Simulation summary

Formula, System, Functional, Remark, "Calculated energy gap change due to doping, between the band edges of host character [eV]"
"Si-doped AlSb (F-43m, 5.4×10²⁰ cm⁻³, 3.12% of Sb sites substituted)", "without spin-orbit coupling, r2SCAN+rVV10 cell size and shape kept as before doping, periodically spaced neutral dopants", LAK on r2SCAN geometries, the same calculation in HSE06 missed its lab check, -0.024
"Cd-doped AlAs (F-43m, 6.8×10²⁰ cm⁻³, 3.12% of Al sites substituted)", "periodically doped with neutral impurities, r2SCAN cell parameters from before doping, excluding SOC", HSE06 on r2SCAN geometries, this method missed its lab check, -0.105
InGaZnO4 (R3m) with La on 11.1% of the Ga sites (1.4×10²¹ cm⁻³), "crystal with Ga and Zn in separate layers, periodic array of neutral dopants, at the undoped r2SCAN lattice, no spin-orbit coupling", TASK on r2SCAN geometries, the same calculation in HSE06 missed its lab check, 0.126
In2O3 (Ia-3) with S on 4.17% of the O sites (1.9×10²¹ cm⁻³), "periodic array of neutral dopants, at the undoped r2SCAN lattice, no spin-orbit coupling", LAK on r2SCAN geometries, the same calculation in HSE06 missed its lab check; other states lie between the host-like edges, 0.180
"Ge-doped AlSb (F-43m, 2.7×10²⁰ cm⁻³, 1.56% of Al sites substituted)", "without spin-orbit coupling, r2SCAN+rVV10 cell size and shape kept as before doping, periodically spaced neutral dopants", LAK on r2SCAN geometries, not checked against measurements, 0.020
Zn2SnO4 (P4122) with Zr on 3.12% of the Zn sites (7.7×10²⁰ cm⁻³), "periodic array of neutral dopants, site beside 6 O, at the undoped r2SCAN lattice, site symmetry 2, no spin-orbit coupling", LAK on r2SCAN geometries, "the same calculation in HSE06 missed its lab check; another form is close in energy, and other methods may prefer it", -0.024
cubic BN (F-43m) with Be on 1.56% of the B sites (1.3×10²¹ cm⁻³), "periodic array of neutral dopants, at the undoped r2SCAN lattice, no spin-orbit coupling", LAK on r2SCAN geometries, the same calculation in HSE06 missed its lab check, -0.044
"Sn-doped InSb (F-43m, 4.5×10²⁰ cm⁻³, 3.12% of In sites substituted)", "without spin-orbit coupling, r2SCAN+rVV10 cell size and shape kept as before doping, periodically spaced neutral dopants", HSE06 on r2SCAN geometries, this method missed its lab check, -0.083